adsorbed Ta monomer on compressively strained Cu(111) (1.5%, biaxial) / r²SCAN+rVV10 (remark: this method missed its lab check on metal adatoms) / adsorption energy from the free atom (negative if bound) -4.063 eV
γ-InSe (R3m) with Si on 3.12% of the In sites (5.3×10²⁰ cm⁻³), bulk layered crystal, periodic array of neutral dopants, site beside 3 Se and 1 In (in its layer's upper half, along z), at the undoped r2SCAN+rVV10 lattice, site symmetry 3m, no spin-orbit coupling / r²SCAN on r²SCAN+rVV10 geometries (remark: not checked against measurements; another form is close in energy, and other methods may prefer it) / band velocity relative to the undoped band's (corrected for the array's band folding, at the Fermi surface) 0.92 / spectral weight kept by the unfolded band (at the Fermi surface) 93 % / share of the band on Si (at the Fermi surface) 2.6 % / share of the band on the replaced atom before doping (at the Fermi surface) 1.3 %
CH₃OH adsorbed on the (111) face of iridium already covered with 1.9 cyclopentadienyl ligands per square nanometer, 1.61 nm² cell / rev-vdW-DF2 (remark: this method missed its lab check on clean surfaces; the layer has a lower arrangement that the search missed; the clean surface's cell may differ in width; it binds differently on the clean surface) / change in adsorption energy from the clean surface (positive if weaker) 0.15 eV
GaN, Cd_Ga–Cd_Ga center, charge -1, spin 1/2, about Cs symmetry, nucleus: Cd with 4 N at 2.15 to 2.19 Å, part of the defect, 2.19 Å from the atom with the most spin, the higher in isotropic coupling's size of 2 such / r²SCAN on HSE06 geometries / net spin on the atom (in its Voronoi cell) 0.032 electrons
COOH adsorbed on Ru(0001) precovered with 5.9 CO per nm², 1.02 nm² cell / rev-vdW-DF2 / net Bader charge on the adsorbate -0.31 e / work function change on adsorption 0.18 eV / highest harmonic wavenumber of the adsorbate 3363 cm-1
diamond cubic Si in Fd-3m, Se on Si's site next to Se on Si's site, in its lowest form at each charge / r²SCAN / relaxation volume (charge 0) 9.0 Å³ / slope of the formation energy with tensile biaxial strain in the (001) plane (charge 0) -69 meV/% / slope of the formation energy with tensile strain under uniaxial stress along [110] (charge 0, minimum over orientations) -47 meV/% / slope of the formation energy with tensile strain under uniaxial stress along [110] (charge 0, maximum over orientations) -17 meV/%
amorphous Ga-Zn oxide (Ga:Zn = 2:1), Ga atom (bonded to 4 O; 3.76 Å from the defect) at an O vacancy holding one H (charge -1; as H on metal; the missing O was bonded to 2 Ga and 1 Zn; nearest metals Ga at 1.6 Å, Zn at 1.8 Å, Ga at 3.1 Å, Zn at 3.4 Å and Ga at 3.5 Å) / r²SCAN (remark: such values missed their lab check; a learned potential made the glass; metals trap two of the electrons) / quadrupole coupling C_Q of ⁷¹Ga -7.6 MHz / field-gradient asymmetry η 0.23
second transition state for H2O cleaving the Si-Si bond of the Si model cluster Si(SiH₃)F₂-SiH₃ in water, 6 further explicit waters, in pure water, associative path; at this point: Si-Si breaks / B3LYP-D4/C-PCM / Si-Si distance (bond to the leaving group) 3.445 Å / magnitude of the imaginary frequency 54 cm-1